Simulation summary

According to PET-OMAD-S (machine-learned potential), Al1 Au1 in R-3m has a formation energy of -0.31 eV/atom. In the lab, Al1 Au1 (phase not stated) shows a formation enthalpy of -77.4 kJ/mol (assumed ordered).

According to PET-MAD-S 1.6 (machine-learned potential), Ga6 In1 Sb7 in R3m has a volume of 29.8 Å³/atom.